DFT results

crystal; symmetry; system; functional; remark; result; experiment
Cd3SSeTe; Imm2; neutral Te on the S site, 30-atom cell, chemical potentials of the pure elements; GGA-PBE; -; E_form 0.36 eV; -
ordered InGa0.5Al0.5O3; P-6m2; neutral Al on the In site, 30-atom cell, chemical potentials of the pure elements; revPBE; doubtful: it includes the strain energy of another functional's geometry; E_form -3.56 eV; -
AlPb3; Pm-3m; -; GGA-PBEsol; -; theoretical E_gap 0.00 eV; -
B2 CoTi; Pm-3m; (110) surface, 12.7 Å film; GGA-PBE; -; magnetic moment per atom 0.21 μ_B/atom; -
As4NaScZn4; P-1; neutral Zn on the As site (next to 1 Na, 2 Sc and 4 Zn), 30-atom cell, chemical potentials of the pure elements; revPBE; doubtful: it includes the strain energy of another functional's geometry; E_form 2.12 eV; -
In2AsP; P3m1; (11-20) surface, 6.3 Å film; LDA; -; ionization potential (IP) 5.48 eV; -
ordered Sn0.5Ge0.5O2; Cmmm; (100) facet, t_film = 12.9 Å; LDA; -; conduction band minimum below the vacuum level 7.55 eV; -
fcc Ni; -; -; GGA-PBE; -; bulk elastic modulus 196 GPa; bulk modulus = 190 GPa (fcc)
AlIn5N6; P31m; -; PET-OMAD-S (machine-learned potential); -; volume per atom 14.5 Å3/atom; -
delta′-LiAl3; Pm-3m; (111) surface, 20.9 Å film; r²SCAN; -; surface energy 0.86 J/m^2; -
Cl3Zr; P6_3/mcm; Zr-site Ti, 16.7% Ti substitution; PBE+D3(BJ); -; "a-axis lattice constant 6.318 Å; c 5.970 Å; average distance from the dopant site to its 6 nearest neighbors 2.461 Å; atomic volume change ΔΩ/Ω0 -1.030 %"; -
ordered Hf0.5Zr0.5N; P-6m2; neutral Hf-site vacancy, 36-site supercell; revPBE; -; mean density of states in a window of roughly ±0.4 eV centred on EF 0.264 states/eV per atom; -
3R-CaSi2; R-3m; Si-site Ga, biaxial ε∥ = -1.2% on (0001), doping level 1/32; LDA; -; mean density of states in a window of roughly ±0.4 eV centred on EF 0.211 states/eV per atom; -
A15 SnTa3; -; Ta-site Ti, 1-in-24 replacement; MACE-MPA-0 (machine-learned potential); -; ΔE_sub -0.42 eV; -
Al6HfNb; C2/m; Al-site Fe (next to 8 Al, 3 Hf and 1 Nb), 1-in-18 replacement; GGA-PBE; -; "mean density of states in a window of roughly ±0.4 eV centred on EF 0.388 states/eV per atom; spin polarization near the Fermi level -2.57 %; total magnetic moment per cell 2.405 μB; largest single-site spin moment (m_max) 2.361 μB"; -
GaLiSSe; Pmn2_1; (100) facet, t_film = 5.8 Å; GGA-PBEsol; -; ionization potential (IP) 5.89 eV; -
NaCl-type NTh; -; N-site Br, 1-in-16 replacement; GGA-PBEsol; doubtful; ΔE_sub 2.91 eV; -
BO4Sb; I-4; neutral Li in an interstitial position, 24-site supercell; r²SCAN; -; "total magnetic moment per cell 1 μB; largest single-site spin moment (m_max) 0.232 μB"; -
ordered Sn0.0625Si0.4375Ge0.5; F-43m; -; GFN1-xTB (tight binding); -; volume per atom 23.6 Å3/atom; -
polar orthorhombic O2Zr; -; -; HSE06@PBE; -; theoretical E_gap 5.93 eV; O2Zr (phase not stated): band gap = 5.68 eV
AlN; F-43m; -; SevenNet-l3i5 (machine-learned potential); -; "G_VRH 112.4 GPa; VRH Young's modulus 285.2 GPa; elastic constant C11 285.6 GPa; elastic constant C12 165.3 GPa; elastic constant C44 170.8 GPa; VRH Poisson's ratio 0.269"; "AlN (P63mc): shear modulus = 131 GPa; AlN (hexagonal, P63mc): Young's modulus = 310 GPa, Poisson's ratio = 0.25 (ceramic)"
GdSc4In3O12; P3m1; -; GGA-PBE; -; largest single-site spin moment (m_max) 6.716 μB; -
SbScSe2Te; R3m; neutral Se on the Te site (next to 3 Sb), 30-atom cell, chemical potentials of the pure elements; optB88-vdW; doubtful: it includes the strain energy of another functional's geometry; E_form -0.41 eV; -
InGaAl2O6; R3; neutral Al vacancy (site 1 of 2), 40-atom cell; LDA; -; "total magnetic moment per cell 3 μB; largest single-site spin moment (m_max) 0.495 μB"; -